| crystal | space group | system | method | remark | lowest-magnitude ⁵⁵Mn principal HFCC Aii [MHz] | ⁵⁵Mn principal hyperfine coupling constant of intermediate magnitude [MHz] | strongest principal component of the manganese-55 hyperfine interaction [MHz] | core-polarization (CP) term of the ⁵⁵Mn isotropic HFCC [MHz] |
|---|---|---|---|---|---|---|---|---|
| Si2N2O | Cmc21 | Mn on Si's site, charge -1, spin 2, about C1 symmetry, nucleus: Mn with 1 O at 1.81 Å and 3 N at 1.87 to 1.96 Å, part of the defect and with the most spin | HSE06 hybrid DFT | transition-metal guests' couplings missed their lab check; the orbital term is left out, and may be large | -65.2 | -108 | -157 | -228 |
| zincblende SiGe | F4̄3m, No. 216 | manganese substitutional on silicon (MnSi), an ordered alloy, charge 0, spin 3/2, about C3v symmetry, nucleus: Mn with 4 Ge at 2.45 to 2.51 Å, part of the defect and with the most spin | HSE06 hybrid DFT | transition-metal guests' couplings missed their lab check; may be spin-contaminated; sensitive to the k-mesh; the orbital term is left out, and may be large | -26.7 | -66.9 | -66.9 | -348 |